Simulation summary

Q: What does r²SCAN give for ScHf3Ni12 (space group P4/mmm)?
A: The N(E<sub>F</sub>) with SOC is 0.25 per eV per atom and the E<sub>coh</sub> (SOC) is 5.27 eV/atom.

Task: estimate the r2SCAN+rVV10 result for RbV5Te8 (space group C2/m).
Answer: N(E<sub>F</sub>) with SOC 0.40 per eV per atom

Q: What does r2SCAN+rVV10 give for SrAt<sub>3</sub> (space group P2<sub>1</sub>/m)?
A: The N(E<sub>F</sub>) with SOC is 0.13 per eV per atom.

Q: What does r²SCAN give for SnAg<sub>2</sub>Mg (space group P4/mmm)?
A: The N(E<sub>F</sub>) with SOC is 0.28 per eV per atom.